Within DFT-HSE06, an In_Pb center in BiPbO₂F in P2₁/m (1 in 6) (remark: doubtful: it includes the strain energy of another functional's geometry) is found to have a substitution energy of 0.55 eV.

A V_Cu[0] center (next to 4 Cu, 3 Ga, 3 Sc and 1 Zr) in Ga₂Cu₄ZrSc in P-6m2 (32-atom cell, from the pure elements) was studied in DFT-r2SCAN, where its defect formation energy equals 0.96 eV.

A F_O center in anti-ThCr2Si2-type BiGd₂O₂ (10% F) was studied in DFT-HSE06, where its net spin moment of the cell equals 70.01 μB and its largest spin moment on one atom equals 6.927 μB.

Within r²SCAN+rVV10, an AlZn₂CaSi(100) slab in I-4m2 (8.0 Å film) is found to have a surface energy of 1.10 J/m².